Computed values

Formula; Symmetry; System; Functional; Theoretical band gap [eV]
Ruddlesden-Popper Ba2SnO4; -; uniaxial strain ε = -1% along [001]; DFT-HSE06; 4.47
LaTaNbRu3; #139; -; BEEF-vdW; 0.00